First-principles data

When the reaction O-H* + HfCp(NMe2)3 → O-Hf(C5H5)(NMe2)2* + HNMe2 (HfCp(NMe2)3 = (cyclopentadienyl)tris(dimethylamido)hafnium) at a full inhibitor layer of aniline (bound by aniline + OH* → C6H6N* + H2O; 4.2 per nm²) on amorphous HfO<sub>2</sub> surface with an OH density of 6.7 nm⁻² (cell footprint 1.19 nm²) is calculated with r²SCAN+rVV10 (remark: not checked against measurements; a surface atom is drawn up, over an unknown barrier; one patch of a glass that a learned potential made), the energy of the separated products relative to the separated reactants is 0.97 eV.
When the reaction B-O + NH3 → B-NH2 + H-O of one molecule with one B-O bond in borosilicate glass with four B to 15 Si (modelled as Si30B8O72) (at one 1.36 Å bond picked as typical, with the attacked B bonded to 3 O, and the leaving O to 1 B and 1 Si at an angle of 143° to the bond) is calculated with r²SCAN on r²SCAN+rVV10 geometries (remark: the same calculation in r2SCAN+rVV10 missed its lab check on reaction energies; the glass is a bond-switching model), the overall reaction energy from the free gas molecule and guest-free glass to the product (negative if downhill) is 0.43 eV.
We ran optB88-vdW//r²SCAN+rVV10 on the reaction O-H* + SiH(NMe2)3 → O-SiH(NMe2)2* + HNMe2 (SiH(NMe2)3 = tris(dimethylamino)silane) at a full inhibitor layer of (dimethylamino)trimethylsilane (bound by SiMe3(NMe2) + H* → SiC3H9* + C2H7N; 2.8 per nm²), less one molecule per cell, on amorphous SiO<sub>2</sub> surface with an OH density of 4.1 nm⁻² (cell footprint 1.45 nm²) (remark: not checked against measurements; one patch of a glass that a learned potential made; the by-product is still bonded; the slab has a lower form) and found that its energy of the intermediate complex still containing the by-product with respect to the isolated reactants is -0.24 eV.
We ran RPBE//rev-vdW-DF2 on the H-transfer step from adsorbed CH<sub>2</sub>CH to the Ru(10-11) surface, CH<sub>2</sub>CH* → CH<sub>2</sub>C* + H* (remark: not checked against measurements) and found that its reaction energy for separately adsorbed reactants and products is -0.53 eV.